DFT results

According to DFT-PBEsol, Mg<sub>2</sub>PdAg [P4/mmm] has an E<sub>form</sub> of -0.5 eV per atom.
At the DFT-r2SCAN level, Ta<sub>2</sub>Mo<sub>2</sub>C<sub>3</sub> [R3m] shows an E<sub>form</sub> of -0.4 eV per atom.
According to DFT-r2SCAN, K3NbSe4 [I-43m] has an E<sub>form</sub> of -1.3 eV per atom.
At the DFT-PBEsol level, BeHg6Se5Te2 [R3m] shows an E<sub>form</sub> of -0.2 eV per atom.
According to BLYP, Hf<sub>2</sub>RhZn [Fm-3m] (remark: doubtful: it includes the strain energy of another functional's geometry) has an E<sub>form</sub> of -0.4 eV per atom.
According to r²SCAN+SOC, RbBaSrTlI<sub>6</sub> [R3] has an E<sub>form</sub> of -1.8 eV per atom.
According to SevenNet-0 (machine-learned potential), Ba<sub>3</sub>Hf<sub>2</sub>O<sub>7</sub> [I4/mmm] has an E<sub>form</sub> of -3.3 eV per atom.
At the PET-OMat-S (machine-learned potential) level, ordered Hf<sub>1.5</sub>Ti<sub>0.5</sub>Sn [Fmm2] shows an E<sub>form</sub> of -0.2 eV per atom.
According to PET-MAD-S 1.6 (machine-learned potential), NbMoN<sub>2</sub> [Pnnm] has an E<sub>form</sub> of -0.9 eV per atom.
At the vdW-DF2 level, RuNiSi<sub>2</sub> [P4mm] shows an E<sub>form</sub> of -0.2 eV per atom.
At the DFT-r2SCAN level, Ti<sub>2</sub>PtNiGe<sub>2</sub> [P-4m2] shows an E<sub>form</sub> of -0.8 eV per atom.
According to SCAN+rVV10, HgAlTlSnBr4 [Cm] (remark: doubtful: it includes the strain energy of another functional's geometry) has an E<sub>form</sub> of -0.7 eV per atom.